{"formula": "third transition state (TS3) in the aqueous H2O2 oxidation of the Ge-Si bond of the GeH2(SiH3)-SiH3 cluster model of SiGe", "case": "6 further explicit waters, etchant at 1 mol/L, multistep oxidation; at this point: Ge-O forms, O-O breaks and H transfer", "xc": "B3LYP-D4/C-PCM", "length of the Ge–Si bond to the leaving group [angstrom]": 3.071, "magnitude of the imaginary wavenumber [cm-1]": 52, "bond-forming Ge–O distance [angstrom]": 3.047, "forming bond–leaving group bond angle [deg]": 33}
{"formula": "TS3 for Ge–Si bond cleavage in GeH2F-SiH3 (SiGe cluster model) by aqueous HF2⁻", "case": "3 further explicit waters, etchant at 1 mol/L, associative path; at this point: Ge-F forms and 2 H transfers", "xc": "B3LYP-D4/C-PCM", "length of the Ge–Si bond to the leaving group [angstrom]": 3.753, "magnitude of the imaginary wavenumber [cm-1]": 38, "bond-forming Ge–F distance [angstrom]": 2.579, "forming bond–leaving group bond angle [deg]": 90}
{"formula": "the second transition state in the aqueous cleavage of the Ge-Si bond of Ge(OH)3-SiH3 (a cluster model of SiGe) by NH2O⁻", "case": "3 further explicit waters, etchant at 1 mol/L, associative path; at this point: Ge-Si breaks", "xc": "B3LYP-D4/C-PCM", "length of the Ge–Si bond to the leaving group [angstrom]": 3.452, "magnitude of the imaginary wavenumber [cm-1]": 98}
{"formula": "the second transition state in the aqueous cleavage of the Ge-Si bond of GeH3-SiH3 (a cluster model of SiGe) by NH2O⁻", "case": "3 further explicit waters, etchant at 1 mol/L, direct path with no adduct; at this point: H transfer", "xc": "B3LYP-D4/C-PCM", "length of the Ge–Si bond to the leaving group [angstrom]": 3.826, "magnitude of the imaginary wavenumber [cm-1]": 1373}
{"formula": "first transition state in the aqueous oxidation of the Ge-Si bond of GeH(SiH3)(OH)-SiH3 (a cluster model of SiGe) by H2O2 with HCl", "case": "3 further explicit waters, etchant at 1 mol/L, its parts already together, multistep oxidation; at this point: Si-O forms and 2 H transfers", "xc": "B3LYP-D4/C-PCM", "length of the Ge–Si bond to the leaving group [angstrom]": 2.400, "magnitude of the imaginary wavenumber [cm-1]": 666}
{"formula": "intermediate in the aqueous oxidation of the Ge-Si bond of GeH2(OH)-SiH3 (a cluster model of SiGe) by H2O2 with NH3", "case": "3 further explicit waters, etchant at 1 mol/L, its parts already together, multistep oxidation; at this point: with the bond whole", "xc": "B3LYP-D4/C-PCM", "length of the Ge–Si bond to the leaving group [angstrom]": 2.402}
{"formula": "transition state 2 for aqueous-phase rupture of the Ge–Si bond by H₂O with NH3 assistance in a GeH3-SiH3 cluster representing SiGe", "case": "3 further explicit waters, etchant at 1 mol/L, direct path with no adduct; at this point: H transfer", "xc": "B3LYP-D4/C-PCM", "length of the Ge–Si bond to the leaving group [angstrom]": 4.203, "magnitude of the imaginary wavenumber [cm-1]": 1140}
{"formula": "transition state in the aqueous cleavage of the Ge-Si bond of GeH2F-SiH3 (a cluster model of SiGe) by HF", "case": "3 further explicit waters, etchant at 1 mol/L, direct path with no adduct; at this point: Ge-F forms, Ge-Si breaks and 3 H transfers", "xc": "B3LYP-D4/C-PCM", "length of the Ge–Si bond to the leaving group [angstrom]": 3.334, "magnitude of the imaginary wavenumber [cm-1]": 139, "bond-forming Ge–F distance [angstrom]": 1.793, "forming bond–leaving group bond angle [deg]": 87}